Compound & Space group & Functional & Result \\
\hline
La6IrO12 & R-3 & r2SCAN+rVV10 & computed band gap 1.15 eV \\
Ruddlesden-Popper strontium orthotitanate & I4/mmm, No. 139 & an optimally tuned hybrid (PBE-based, with a spin-orbit correction) & computed excess of the least direct gap over the band gap, by the optimally tuned hybrid 0.16 eV \\
(010)-oriented ZnRuO4 surface & Cmmm, No. 65 & r²SCAN & surface energy 0.68 J/m2 \\
Ti2VPd & P4_2/mmc, No. 131 & r²SCAN & volume 15.3 Å³/atom \\